DFT results

HSE06 run on Ti₂GaGe₃ [Amm2], (001) in-plane biaxial strain of +2.4% finished: computed bandgap energy = 0.00 eV
r²SCAN run on Fr₂CsI₃Cl₆ [C2/m] finished: computed bandgap energy = 2.55 eV
AM05 run on B4N2PAs [R3m], +2.4% uniaxial strain along [11-20], other dimensions held finished: computed bandgap energy = 0.00 eV
WC run on Zn₅NiO₆ [C2/m], applied [100]–[010] shear of +1.5% finished: computed bandgap energy = 0.51 eV